| formula | space group | theory | result |
|---|---|---|---|
| intermetallic NbFe₄Ir | F-43m | DFT (r2SCAN) | saturation magnetisation μ_0M_s 1.49 T; electron spin polarisation at εF -53 % |
| intermetallic Sr₂Cu₆GaAl | R-3m | DFT (r2SCAN) | CIE 1976 lightness 86; a* value -1; color parameter b* 13; chroma in the CIE L*a*b* colour space 13 |
| CGaN₂Ti₄ | P6₃/mmc | DFT (r2SCAN) | K0 208 GPa |
| BaCdSn2F8 | P2/m | r2SCAN+SOC | spin splitting of the valence band 0.00 meV; spin-splitting coefficient αVB 0.00 eV Å; spin-orbit-induced spin splitting in the conduction band 0.00 meV; spin-splitting parameter α of the conduction band 0.00 eV Å |
| intermetallic VNiIr₂ | R-3m | DFT (r2SCAN) | atomic volume 13.1 A^3/atom |
| pseudowollastonite (CaSiO3) | C2/c | hybrid DFT (HSE06) | theoretical VBM–CBM gap 6.54 eV |
| La5Ag4Au | P4/mmm | DFT (r2SCAN) | La-5d N(EF) per eV per La atom 1.04; La-4f N(EF) per eV per La atom 0.12; Ag-4d N(EF) per eV per Ag atom 0.066; Au-5d N(EF) per eV per Au atom 0.082 |
| Fr₂NpBr₆ (francium neptunium bromide) | Fm-3m | r2SCAN+U | ΔE_hull 0.0 meV per atom; theoretical density 5.35 g/cm³ |
| YCo2Ge2 | I4/mmm | DFT (r2SCAN) | EFG Vzz (Ge) 8.07 ×10²¹ V/m²; electric field gradient asymmetry η at the germanium nucleus 0.07; magnitude of the Ge quadrupole coupling constant 38.3 MHz; highest NQR transition frequency for Ge 6.37 MHz |
| ClO₂SbSr | Cmcm | r2SCAN shifted to the HSE06 gap | direct absorption edge (α = 1 μm⁻¹) 4.94 eV; theoretical absorption edge offset above Eg 0.73 eV; direct absorption edge (α = 10 μm⁻¹) 5.33 eV; optical absorption coefficient for vertical transitions at a wavelength of 589 nm 0.00 per μm; ideal solar cell efficiency for a 0.5 μm thick absorber with direct absorption only 0.0 % |
| intermetallic RhBi₃ | Pnma | r2SCAN+rVV10 | formation enthalpy -0.13 eV per atom |
| C₆H₂₀N₆O₈Pt | P-1 | r2SCAN+rVV10 | electron DOS mass mde 8.8 mₑ; conduction band effective density of states Nc at room temperature 6.5e+20 cm^-3; energy separation between the two lowest conduction bands 0.06 eV; hole effective mass 4.2 mₑ; density-of-states mass md* for holes 5.9 mₑ; hole effective density of states (Nv) at room temperature 3.6e+20 cm^-3 |
| Sr₂Zr₇O₁₆ (strontium zirconium oxide) | R-3 | DFT (r2SCAN) | stiffness matrix element C15 15.0 GPa |
| Ce₄IrBr₅ (cerium iridium bromide) | C2/m | r2SCAN+U | net magnetization 0.60 Bohr magnetons per atom |
| BaLu₂CoO₅ (barium lutetium cobalt oxide) | Pnma | r2SCAN+U | Ba 5p electron count per atom (filled states) 5.8; mean energy of the filled barium 5p states measured from the valence band edge -11.57 eV; Lu 5d electron count per atom (filled states) 1.3; mean energy of the filled lutetium 5d states measured from the valence band edge -3.35 eV; Lu 4f electron count per atom (filled states) 14; mean energy of the filled lutetium 4f states measured from the valence band edge -2.49 eV |
| NaLiPdO₂ (sodium lithium palladium oxide) | Imm2 | DFT (r2SCAN) | Li–O nearest-neighbor distance 2.01 angstrom; Pd–O nearest-neighbor distance 2.02 angstrom; Na–O nearest-neighbor distance 2.19 angstrom |
| CeN₂NpTe | I4mm | DFT (r2SCAN) | net magnetization 0.00 Bohr magnetons per atom |
| intermetallic Ti₃Ru₄Al | Pmmm | DFT (r2SCAN) | 400–700 nm absorption cross section per volume of a sphere in water in the small-particle limit 6.6 μm²/μm³; 700–1350 nm absorption cross section per volume of a sphere in water in the small-particle limit 3.0 μm²/μm³ |
| CsI₃O₁₃V₂ | Ima2 | hybrid DFT (HSE06) | theoretical Eg (direct) 2.71 eV; theoretical Eg (with SOC) 2.71 eV; theoretical lowest direct bandgap including spin-orbit interaction 2.71 eV |
| BaGa2GeS6 | P1 | DFT (r2SCAN) | stiffness matrix element C45 3.1 GPa; stiffness matrix element C46 1.2 GPa; stiffness matrix element C56 3.5 GPa |
| BaLaAgO₃ (barium lanthanum silver oxide) | P2₁/m | DFT (r2SCAN) | electron DOS mass mde 1.1 mₑ; conduction band effective density of states Nc at room temperature 3e+19 cm^-3; energy separation between the two lowest conduction bands 0.25 eV; hole effective mass 2.9 mₑ; density-of-states mass md* for holes 8.1 mₑ; hole effective density of states (Nv) at room temperature 5.8e+20 cm^-3 |
| Zr₂Rh₅AlB₂ (zirconium rhodium aluminum boride) | P4/mbm | DFT (r2SCAN) | atomic volume 13.4 A^3/atom |
| TlInUCl6 | P-31c | r2SCAN+U | theoretical Eg (direct) 1.53 eV; theoretical Eg (with SOC) 1.25 eV |
| Ba₂MgAu₄Ge₃ (barium magnesium gold germanide) | P-4m2 | DFT (r2SCAN) | absorptive part of the interband relative permittivity at 0.5 eV 53; absorptive part of the interband relative permittivity at 0.75 eV 32; absorptive part of the interband relative permittivity at 1 eV 24; absorptive part of the interband relative permittivity at 1.25 eV 17; absorptive part of the interband relative permittivity at 1.5 eV 17; absorptive part of the interband relative permittivity at 2 eV 19 |